Computed values

According to r2SCAN on r2SCAN+rVV10 geometries, a surface Ti atom (bonded to 5 N, and to Cl of the adsorbate; 0.1 Å below the adsorbate-free surface's top heavy atom) beside intact adsorbed SiMe3Cl on bare TiN (100) substrate (adsorbed at an areal density of 0.86/nm²) (remark: at best metastable, as a reacted form is lower) has a Bader charge of Ti (ground state) of 1.82 e and a Bader charge of Ti (with the core hole, counting its charge) of 1.45 e.

According to r2SCAN on r2SCAN+rVV10 geometries, a surface Ti atom (bonded to H and 8 Si, and to C of the adsorbate; 0.1 Å above the adsorbate-free surface's top heavy atom) beside intact adsorbed InMe3 on bare, unpassivated (001) surface of the C54 polymorph of TiSi$_2$ (adsorbed at an areal density of 0.64/nm²) (remark: the thin slab distorts; the surface is metastable, as it has a lower form; at best metastable, as a reacted form is lower) has a Bader charge of Ti (ground state) of 1.36 e and a Bader charge of Ti (with the core hole, counting its charge) of 0.95 e.

At the r²SCAN level, a Ti atom (bonded to 5 N at 1.96 to 2.13 Å and 1 O at 2.24 Å; bonded to the added O; 2.0 Å into the electrode from the electrode's outer plane) at O on N's site (4.3 Å into the electrode from the electrode's outer plane) in a stack of TiN(001)/amorphous HfO$_2$/TiN(001) with an excess of 5.2 O atoms nm⁻² (remark: one small model of the interface; the stack has a lower, rebuilt form) shows a Bader charge of Ti (ground state) of 1.94 e.

According to r²SCAN, Mg incorporated on the Ti sublattice in anatase titania (space group #141) (charge 0, atom: Ti with 6 O at 1.78 to 2.03 Å, 3.2 Å from the defect) (remark: metastable, as the same atoms form a lower defect) has a Bader charge of Ti (ground state) of 2.28 e and a change in the Bader charge of Ti (from the perfect crystal) of -0.05 e.